Formula & Space group & System & Theory & Average net Bader charge of 3 germanium atoms at a distance of 2.4 Å from the defect centre [e] & q$_{Bader}$(Ge) for one atom 2.7 Å from the defect center [e] & q$_{Bader}$(Ge) for one atom 3.8 Å from the defect center [e] & Average net Bader charge of 6 germanium atoms at a distance of 3.9 Å from the defect centre [e] & Average net Bader charge of 3 germanium atoms at a distance of 4.3 Å from the defect centre [e] & q$_{Bader}$(Ge) for one atom 5.0 Å from the defect center [e] \\
\hline
diamond-cubic Ge & Fd-3m & B on Ge's site next to interstitial F, at the measured lattice, charge 0 & r2SCAN & 0.10 & 0.36 & -0.02 & -0.01 & -0.01 & 0.00 \\